Simulation summary

At the PBEsol on r²SCAN+rVV10 geometries level, a t-HfO2 (112) slab in vacuum (P42/nmc, 8 cation layers) (indexed with a = 3.6 Å, b = 3.6 Å, c = 5.2 Å, coverage of 3 H2O per 36 Å² on each surface) (remark: the same calculation in r2SCAN+rVV10 missed its lab check; the bare film is only metastable; it may have no barrier to the lower form; only metastable) shows a ΔE_ads per H2O vs. the bare slab (exothermic if negative) of -1.462 eV.